Computed values

We ran r2SCAN+rVV10 on the etch step (*Si)2(*SiCl)SiCl + HCl(g) → (*Si)(*SiCl)SiCl2 + *SiH (HCl breaking the Si-Si back bond; doped with As; As in place of a subsurface Si, two bonds from the site) on Cl/Si(100)-(2×1) with Cl-Si-Si-Cl dimers (1.18 nm² cell) (remark: a state is metallic, and so sensitive to the k-mesh) and found that its ΔE_ZPE of adsorption into the pre-reaction state is 0.01 eV.